| formula | space group | system | theory | remark | result |
|---|---|---|---|---|---|
| YPt₆B₂ | P6/mmm | - | optB88-vdW | - | density of states within about 0.4 eV of the Fermi level 0.309 states/eV per atom |
| Ba3Pd7Ag2 | C2/m | Zn substituting for Ag, 1 in 6 | DFT (PBEsol) | - | density of states within about 0.4 eV of the Fermi level 0.324 states/eV per atom |
| La₂Rh₄AgAs₃ | C222 | substitutional Pt on the Rh site (site 2 of 3), on 1 of 12 sublattice sites | v2-sregTM | - | density of states within about 0.4 eV of the Fermi level 0.591 states/eV per atom |
| Sc3RhAu2 | P4/mmm | neutral Sc vacancy (next to 4 Au, 4 Rh and 6 Sc), 24-atom cell | HSE06 hybrid DFT | - | density of states within about 0.4 eV of the Fermi level 0.525 states/eV per atom |
| CaNi₄AsP₂ | P4/mmm | neutral antisite As on the P sublattice, 32-atom supercell | DFT (PBEsol) | - | density of states within about 0.4 eV of the Fermi level 0.623 states/eV per atom |
| Pd₃Pt₅Si₂Ge₆ | Pm | neutral Pt-site vacancy (next to 4 Ge, 2 Pd, 2 Pt and 2 Si), 32-atom supercell | HSE06 hybrid DFT | - | density of states within about 0.4 eV of the Fermi level 0.222 states/eV per atom |
| La₃NiAl₅ | P31m | neutral Al-site vacancy (6-fold site), 27-atom supercell | DFT (PBEsol) | - | density of states within about 0.4 eV of the Fermi level 0.693 states/eV per atom |
| TaRh4 | I4/mmm | - | HISS | - | density of states within about 0.4 eV of the Fermi level 0.642 states/eV per atom |
| Heusler-type trimanganese silicide | - | substitutional Bi on the Si site, Bi doping level: 25% | DFT (PBEsol) | doubtful | density of states within about 0.4 eV of the Fermi level 0.863 states/eV per atom; spin polarisation near the Fermi level 67.85 %; net spin moment of the cell 5.135 μB; largest spin moment on one atom 2.581 μB |
| MnFeRh₄Al₂ | P4/mmm | - | r2SCAN meta-GGA | - | density of states within about 0.4 eV of the Fermi level 0.187 states/eV per atom; spin polarisation near the Fermi level 50.86 %; largest spin moment on one atom 3.925 μB |
| BaIrNiCu | R3m | substitutional Co on the Ir site, on 1 of 8 sublattice sites | DFT (PBEsol) | - | density of states within about 0.4 eV of the Fermi level 0.851 states/eV per atom; spin polarisation near the Fermi level -10.21 %; net spin moment of the cell 1.794 μB; largest spin moment on one atom 1.423 μB |
| Sc₅Si₃ | P6₃/mcm | substitutional Pb on the Si site, on 1 of 12 sublattice sites | r²SCAN+rVV10+SOC | - | density of states within about 0.4 eV of the Fermi level 0.609 states/eV per atom |
| Ru₅Co | P-3m1 | - | HSE06 hybrid DFT | - | density of states within about 0.4 eV of the Fermi level 0.629 states/eV per atom; spin polarisation near the Fermi level -2.35 %; largest spin moment on one atom 2.166 μB |
| Pt5S4Se3Te3 | P3m1 | neutral Te-on-Se antisite (site 1 of 3), 45-atom cell | rVV10 | - | density of states within about 0.4 eV of the Fermi level 0.319 states/eV per atom |
| NbWMo₂Si₈ | I4/mmm | - | HSE06 hybrid DFT | - | density of states within about 0.4 eV of the Fermi level 0.184 states/eV per atom |
| Ga6Al2N7P | P3m1 | - | HISS | - | density of states within about 0.4 eV of the Fermi level 0.025 states/eV per atom |
| Nb₄InGaB₂ | P-6m2 | - | MS1 | - | density of states within about 0.4 eV of the Fermi level 0.319 states/eV per atom |
| Pt₅NiP | P4/mmm | substitutional Sb on the P site, on 1 of 4 sublattice sites | BLYP | not the ground state; doubtful | density of states within about 0.4 eV of the Fermi level 1.110 states/eV per atom |
| ScCoCuSn | F-43m | substitutional Fe on the Cu site, on 1 of 8 sublattice sites | HSE06 hybrid DFT | - | density of states within about 0.4 eV of the Fermi level 0.434 states/eV per atom |
| PdAuSn₄ | P4/mmm | - | DFT-LDA | - | density of states within about 0.4 eV of the Fermi level 0.448 states/eV per atom |
| Cr3Ge | Pm-3n | Sb substituting for Ge, 1 in 8 | DFT (PBEsol) | - | density of states within about 0.4 eV of the Fermi level 0.784 states/eV per atom |
| SrLa₂Bi₉ | P4/mmm | neutral Bi-site vacancy (site 3 of 4), 24-atom supercell | r²SCAN+SOC | - | density of states within about 0.4 eV of the Fermi level 0.604 states/eV per atom |
| orthorhombic ruthenium diboride | - | - | TM | - | density of states within about 0.4 eV of the Fermi level 0.245 states/eV per atom |
| Ca₆RhPt | Amm2 | neutral native Ca interstitial, 24-atom supercell | DFT (PBEsol) | - | density of states within about 0.4 eV of the Fermi level 0.636 states/eV per atom |
| W₃GaAl₃Ge₂ | C2 | - | vdW-DF3-opt1 | - | density of states within about 0.4 eV of the Fermi level 0.357 states/eV per atom |
| CaAu₄Al₈Si | P4mm | neutral antisite Au on the Al sublattice (site 1 of 4), 28-atom supercell | r2SCAN meta-GGA | - | density of states within about 0.4 eV of the Fermi level 0.270 states/eV per atom |
| SrCuAs | P6₃/mmc | substitutional Sn on the As site, Sn doping level: 4.17% | DFT (PBEsol) | - | density of states within about 0.4 eV of the Fermi level 0.129 states/eV per atom |
| Cu₂Cr₃SbS₈ | R-3m | substitutional Fe on the Cu site, on 1 of 4 sublattice sites | DFT (PBEsol) | - | density of states within about 0.4 eV of the Fermi level 0.395 states/eV per atom; spin polarisation near the Fermi level 16.71 %; net spin moment of the cell 20.23 μB; largest spin moment on one atom 2.938 μB |
| Hf₃Ni₄Si₂ | P31m | - | r2SCAN meta-GGA | - | density of states within about 0.4 eV of the Fermi level 0.700 states/eV per atom |
| ordered HfGa₀.₅Al₁.₅ | R-3m | substitutional Sc on the Hf site, on 1 of 8 sublattice sites | DFT-LDA | - | density of states within about 0.4 eV of the Fermi level 0.376 states/eV per atom |
| Mg₁₄AlSn | P312 | neutral Mg-site vacancy (next to 2 Al and 10 Mg), 48-atom supercell | optB88-vdW | - | density of states within about 0.4 eV of the Fermi level 0.447 states/eV per atom |
| ZnGa₃Al₁₂ | P4/mmm | neutral antisite Al on the Ga sublattice (site 1 of 2), 32-atom supercell | r2SCAN meta-GGA | - | density of states within about 0.4 eV of the Fermi level 0.381 states/eV per atom |